First-principles data

MACE-MPA-0 (machine-learned potential) run on monoclinic Ga4Al3N4As3 (space group Cm) (remark: doubtful: it relaxed to a cell whose proportions differ from the given one's by over 8%) finished: elastic Debye temperature = 398.7 K
DFT (LDA) run on hexagonal ordered Ge0.5Si0.5C (space group P-6m2) finished: formation energy = 0.7 eV/atom
DFT-PBEsol run on orthorhombic TaVO4 (space group Cmmm) finished: volume = 11 Å³/atom
SevenNet-l3i5+D3(BJ) (machine-learned potential) run on HfTe2I2, sheet finished: formation energy = -0.7 eV/atom